[HSE] orthorhombic Sc2SbSe (No. 62), (100)-oriented surface, d_slab = 10.2 Å: work function = 4.2 eV
[r²SCAN] ScZr2Rh4Zn (R-3m), (11-20) surface, 6.7 Å film: surface energy = 1.8 J/m2
[r²SCAN] tetragonal La2IrRhB2N2 (No. 115), (001)-oriented surface, d_slab = 7.5 Å: surface energy = 1.0 J/m2
[GGA-PBEsol] tetragonal VWSi4 (No. 123), (110)-oriented surface, d_slab = 9.0 Å: work function = 4.3 eV
[HISS+SOC] cubic AuZn (No. 198), (001)-oriented surface, d_slab = 7.5 Å: computed band gap = 0.0 eV [experiment: bulk AuZn (CsCl type, Pm-3m): band gap 0 eV (a metal, no gap)]
[r2SCAN+D3(BJ)+SOC] hexagonal BaHfAs2 (No. 194), neutral Ba vacancy, periodic cell with 32 atoms: density of states within about 0.4 eV of the Fermi level = 0.240 states/eV per atom
[r2SCAN+rVV10] orthorhombic K2CuVSe4 (No. 70), (100)-oriented surface, d_slab = 4.2 Å: electron affinity = 3.9 eV
[HSE] tetragonal ordered Mg3In0.5Al0.5 (No. 123), neutral In vacancy, periodic cell with 32 atoms: density of states within about 0.4 eV of the Fermi level = 0.342 states/eV per atom